Simulation summary

Crystal  System  Theory  Remark  Result
gas-phase reaction WO2I2 → WOI2 + O  -  a collision-limit estimate on ωB97M-V//PBE0-D3(BJ)  not checked against measurements; unsure, as CCSD(T) disagrees  log10 k∞ (s⁻¹), upper bound, 200 °C -53.1; log10 k∞ (s⁻¹), upper bound, 300 °C -40.7; log10 k∞ (s⁻¹), upper bound, 400 °C -32.0
the aqueous reaction HF + GeH(GeH3)(SiH3)2 → GeHF(GeH3)(SiH3) + SiH4  undissociated molecules at 1 mol/L in pure water, no explicit solvent  ωB97M-V/C-PCM//B3LYP-D4  checked against only a few measurements  ΔG_rxn at 25 °C -25.3 kJ mol⁻¹
Al adatom on a free-standing graphene sheet with a C monovacancy edged by 3 N dopants, one on each rim site  -  HSE06+rVV10 on r2SCAN+rVV10 geometries  the same calculation in r2SCAN+rVV10 missed its lab check  binding strength at the deepest site, measured from the isolated atom (positive if bound) 5.77 eV; saddle-point energy for passing through, measured from the free-atom limit -3.98 eV; relative energy of the deepest site (zero: adatom on pristine sheet) -4.63 eV; energy relative to an adatom on the pristine sheet at the transition state for passing through -2.84 eV
gaseous CrS3  name: chromium trisulfide  ωB97M-V//ωB97X-D3(BJ)  spin-contaminated  Cr 3d character of the added electron's orbital in the geometry-optimised anion 88 %; Cr 4s character of the added electron's orbital in the geometry-optimised anion 6 %; r_rms of the extra electron's orbital in the relaxed anion 1.0 Å
Ga on B's site beside a vacancy of N in free-standing monolayer h-BN  -  DFT-HSE06  the conduction band edge is a weakly bound state; such values missed their lab check  donor level (+1/0) below Ec 3.89 eV; acceptor level (0/−1) below Ec 1.39 eV
Ge  C_{Ge}, with 1 × 10²⁰ cm⁻³ of charge-neutral defects  HSE06 (partly with r2SCAN force constants) + T-matrix and Boltzmann transport  the same calculation in r2SCAN missed its lab check  κL at 200 K 76.0 W m⁻¹ K⁻¹; κL at 400 K 39.1 W m⁻¹ K⁻¹; κL at 600 K 26.4 W m⁻¹ K⁻¹
ZrO2 (polar orthorhombic, Pca2_1) co-doped with La on 6.25% and Gd on 6.25% of cation sites, with charge-compensating vacancies on 3.12% of the O sublattice  fully relaxed, one Zr28La2Gd2O62 special quasirandom structure (SQS), single-domain, x_1 along the long axis and x_3 along P, with P referenced to fluorite  DFT-PBEsol  not checked against measurements; the polar phase is strongly distorted; functionals disagree widely  piezoelectric tensor element e33 0.31 C m⁻²
CH3CH2OH(ads) → CH3CHOH(ads) + H(ads) on the W(110) surface  -  RPBE//rev-vdW-DF2  not checked against measurements  surface reaction energy ΔE, each adsorbate in its own cell -0.24 eV